{"compound": "α-cristobalite SiO₂(101) surface with 4.9 single silanols/nm²", "system": "etch step (*O)3SiCl + Cl2(g) → (*O)2SiCl2 + *OCl (Cl2 breaking the Si-O back bond), A_cell = 1.63 nm²", "method": "r2SCAN+rVV10", "remark": "charges from the smooth valence density", "Bader charge of the reacting O atom at the transition state [e]": -1.10, "Bader charge of the reacting Si atom at the transition state [e]": 3.06}